{"formula": "InGaS2 (indium gallium sulfide)", "case": "two-dimensional (2D) nanosheet, two layers, turned 180°, S over a hollow", "xc": "HSE06@PBE", "remark": "doubtful", "ionization energy [eV]": 6.83}
{"formula": "indium monotelluride", "case": "two-dimensional (2D) nanosheet, two layers, parallel, Te over Te", "xc": "PBE+D3(BJ)", "ionization energy [eV]": 5.17}
{"formula": "molybdenum(IV) sulfide", "case": "two-dimensional (2D) nanosheet, two layers, parallel, S over a hollow", "xc": "LAK", "remark": "doubtful", "ionization energy [eV]": 5.57}
{"formula": "MnBi2Te4 (manganese bismuth telluride)", "case": "two-dimensional (2D) nanosheet, two layers, turned 180°, Te over Bi", "xc": "PBE+D3(BJ)", "remark": "doubtful", "ionization energy [eV]": 4.57}
{"formula": "PtSSe", "case": "two-dimensional (2D) nanosheet", "xc": "LDA", "remark": "doubtful", "ionization energy [eV]": 6.53}
{"formula": "Ga2SeS", "case": "sheet, two layers, turned 180°, S over Ga", "xc": "PBEsol+D3", "remark": "doubtful", "ionization energy [eV]": 5.38}
{"formula": "ZrAsBr", "case": "two-dimensional (2D) nanosheet", "xc": "HSE06@PBE", "remark": "doubtful", "ionization energy [eV]": 5.53}
{"formula": "tungsten disulphide", "case": "two-dimensional (2D) nanosheet, two layers, parallel, S over S", "xc": "r2SCAN+rVV10", "ionization energy [eV]": 5.73}
{"formula": "GaTe", "case": "sheet, two layers, parallel, Te over Te", "xc": "PBE+D3(BJ)", "ionization energy [eV]": 5.05}
{"formula": "indium monosulfide", "case": "two-dimensional (2D) nanosheet, two layers, parallel, S over S", "xc": "revPBE+D3(BJ)", "ionization energy [eV]": 6.13}
{"formula": "Bi2Se2Te", "case": "two-dimensional (2D) nanosheet, two layers, parallel, Se over Bi", "xc": "PBE0@PBE", "ionization energy [eV]": 6.14}
{"formula": "nickel dibromide", "case": "two-dimensional (2D) nanosheet, two layers, turned 180°, Br over a deeper Br", "xc": "PBE+D3(BJ)", "ionization energy [eV]": 5.90}
{"formula": "magnesium dichloride", "case": "two-dimensional (2D) nanosheet, two layers, parallel, Cl over a deeper Cl", "xc": "r2SCAN+D4", "ionization energy [eV]": 8.58}
{"formula": "BiSbSe2Te", "case": "two-dimensional (2D) nanosheet, two layers, turned 180°, Se over Se", "xc": "HSEsol", "remark": "doubtful", "ionization energy [eV]": 5.81}
{"formula": "ZrS2", "case": "sheet", "xc": "rev-vdW-DF2", "ionization energy [eV]": 6.55}
{"formula": "CdBr2", "case": "sheet, two layers, parallel, Br over Br", "xc": "LDA", "ionization energy [eV]": 7.23}